Calculated properties

BN in the cubic F-43m structure with 3.12% of the N atoms replaced by S (2.7×10²¹ cm⁻³), periodic neutral impurities, r2SCAN lattice of the undoped host, spin-orbit coupling neglected; r2SCAN (remark: not checked against measurements); number of conduction-band electrons per donor 1
P6_3mc InN with a substitutional Si_In concentration of 4.5×10²⁰ cm⁻³ (1.39% of In sites), periodic neutral impurities, r2SCAN lattice of the undoped host, spin-orbit coupling neglected; LAK on r2SCAN geometries (remark: not checked against measurements); number of conduction-band electrons per donor 1
α-Ga2O3 (R-3c) with Cl on 4.17% of the O sites (2.6×10²¹ cm⁻³), periodic array of neutral dopants, at the undoped r2SCAN lattice, no spin-orbit coupling; HSE06 on r2SCAN geometries (remark: not checked against measurements); number of conduction-band electrons per donor 1; theoretical band gap Eg of the undoped host 4.616 eV
InGaZnO4 (R3m) with Te on 11.1% of the In sites (1.4×10²¹ cm⁻³), crystal with Ga and Zn in separate layers, periodic array of neutral dopants, at the undoped r2SCAN lattice, site symmetry m, no spin-orbit coupling; r2SCAN (remark: not checked against measurements; another form is close in energy, and other methods may prefer it; one dopant per cell can't show mixed charge states); number of conduction-band electrons per donor 1
InGaZnO4 (space group R3m) doped with 1.4×10²¹ cm⁻³ As on 11.1% of the Zn sites, crystal with Ga layers and Zn layers kept apart, neutral dopants (q = 0) in a periodic array, cell vectors fixed at the undoped r2SCAN lattice, site symmetry 1, no spin-orbit interaction; TASK on r2SCAN geometries (remark: not checked against measurements; another form is close in energy, and other methods may prefer it; one dopant per cell can't show mixed charge states); number of conduction-band electrons per donor 1
Ga_Zn-doped Zn2SnO4 (P4122) at 3.12% Zn-site occupancy, 7.7×10²⁰ cm⁻³, uncharged dopants in a regular array, each next to 6 oxygen atoms, r2SCAN lattice as before doping, point symmetry 2 at the dopant, SOC ignored; LAK on r2SCAN geometries (remark: not checked against measurements; another form is close in energy, and other methods may prefer it); number of conduction-band electrons per donor 1
β-Ga2O3 (C2/m) with I on 5.56% of the O sites (3.2×10²¹ cm⁻³), periodic array of neutral dopants, site beside 3 Ga (1 of them tetrahedral), at the undoped r2SCAN lattice, no spin-orbit coupling; LAK on r2SCAN geometries (remark: not checked against measurements); number of conduction-band electrons per donor 1
ZnSe (F-43m) at a substitutional Cl doping level of 3.4×10²⁰ cm⁻³ (Se-site dopant fraction x = 1.56%), periodic neutral impurities, r2SCAN lattice of the undoped host, spin-orbit coupling neglected; LAK on r2SCAN geometries (remark: not checked against measurements); number of conduction-band electrons per donor 1
2H-MoSe2 (P63/mmc) with Re on 4.17% of the Mo sites (6.7×10²⁰ cm⁻³), bulk layered crystal, periodic array of neutral dopants, at the undoped r2SCAN+rVV10 lattice, no spin-orbit coupling; HSE06 on r2SCAN+rVV10 geometries (remark: not checked against measurements); number of conduction-band electrons per donor 1; theoretical band gap Eg of the undoped host 1.388 eV
Cl-doped rutile GeO2 (P42/mnm) with 3.12% of the O sites substituted (2.2×10²¹ cm⁻³), periodic neutral impurities, r2SCAN lattice of the undoped host, spin-orbit coupling neglected; HSE06 on r2SCAN geometries (remark: not checked against measurements); number of conduction-band electrons per donor 1; theoretical band gap Eg of the undoped host 3.719 eV
Cl-substituted cubic ZnS (F-43m) ([Cl] = 8.0×10²⁰ cm⁻³, 3.12% of S sites), periodic neutral impurities, r2SCAN lattice of the undoped host, spin-orbit coupling neglected; r2SCAN (remark: not checked against measurements); number of conduction-band electrons per donor 1
P6_3mc InN with a substitutional S_N concentration of 4.5×10²⁰ cm⁻³ (1.39% of N sites), periodic neutral impurities, r2SCAN lattice of the undoped host, spin-orbit coupling neglected; LAK on r2SCAN geometries (remark: not checked against measurements); number of conduction-band electrons per donor 1
F-43m GaSb with [Sn_Ga] = 1.1×10²¹ cm⁻³ (6.25% of Ga sites), periodic doping, neutral charge state, lattice vectors held at pristine r2SCAN+rVV10 values, SOC off; TASK on r2SCAN geometries (remark: not checked against measurements); number of conduction-band electrons per donor 1
diamond (Fd-3m structure) in which bismuth substitutes for 1.56% of the carbon atoms (2.8×10²¹ impurities per cubic centimeter), periodic neutral impurities, r2SCAN lattice of the undoped host, spin-orbit coupling neglected; HSE06 on r2SCAN geometries (remark: not checked against measurements; one dopant per cell can't show mixed charge states); number of conduction-band electrons per donor 1
α-Ga2O3 (R-3c) doped with F on 1.04% of the O sites (6.5×10²⁰ cm⁻³), periodic neutral impurities, r2SCAN lattice of the undoped host, spin-orbit coupling neglected; r2SCAN (remark: not checked against measurements); number of conduction-band electrons per donor 1
Cl-doped anatase TiO2 (I41/amd) with 1.56% of the O sites substituted (9.1×10²⁰ cm⁻³), periodic neutral dopants, r2SCAN lattice of the undoped material, dopant site symmetry m, SOC not included; TASK on r2SCAN geometries (remark: not checked against measurements; another form is close in energy, and other methods may prefer it); number of conduction-band electrons per donor 1